Crystal  Method  Remark  Result
MgIr2/6H-SiC (0001) stack  r2SCAN with HSE06 band edges  this method failed its lab check  electron barrier 1.37 eV; hole barrier 1.54 eV
Mo3Ga/InAs (001) stack  DFT-r2SCAN  -  interface energy 1.51 J/m²